DFT results

When a boron atom occupying a magnesium lattice site next to a sodium atom occupying a magnesium lattice site in cubic magnesium oxide [No. 225] (charge -1, spin 1/2, about Cs symmetry, nucleus: Mg with 6 O at 2.05 to 2.13 Å and 1 B at 2.53 Å, 2.53 Å from the atom with the most spin, mean of 2 alike) is calculated with DD-PBE0 on HSE06 geometries (remark: the isotropic part lacks core polarization), the A_iso(²⁵Mg) is -3.59 MHz and the anisotropic ²⁵Mg hyperfine coupling constant b (A∥ = a + 2b) is -0.14 MHz.